Co$_{2}$Cs$_{3}$Fe$_{2}$O$_{8}$ (space group P2, No. 3); r²SCAN+U; net magnetic moment μ: 0.07 μB/atom
LaMn$_{4}$Ni$_{3}$O$_{12}$ (space group Im-3, No. 204); r2SCAN; net magnetic moment μ: 0.35 μB/atom
Pb$_{2}$Pd$_{3}$Rb (space group P6/mmm, No. 191); r2SCAN; net magnetic moment μ: 0.00 μB/atom
Ca3Cd4Si2 (space group Cm); r2SCAN; net magnetic moment μ: 0.00 μB/atom
NaF3 (space group R-3m); r2SCAN; net magnetic moment μ: 0.00 μB/atom
SeSn (space group P3m1, No. 156); vdW-DF-cx; net magnetic moment μ: 0.00 μB/atom
BrI$_{2}$Zr (space group Amm2, No. 38); HSEsol; net magnetic moment μ: 0.00 μB/atom
LuNiPb (space group P-62m, No. 189); PBEsol; net magnetic moment μ: 0.00 μB/atom